Calculations on the band of the rock of CH3 bonded to Si (the highest in wavenumber of 3 such; 3 modes per cell) at the reacting site before the step O-SiMe3* + Al2Me6 → O-Al2Me5* + SiMe4 (earlier: SiMe3(NMe2) binds at O-H and loses NMe2 as HNMe2) on α-cristobalite SiO2(101) with 4.9 single silanols per nm² (1.6 nm² cell) with rev-vdW-DF2 (remark: not checked against measurements) yield an infrared intensity (per cell, field normal to the surface) of 18 km/mol.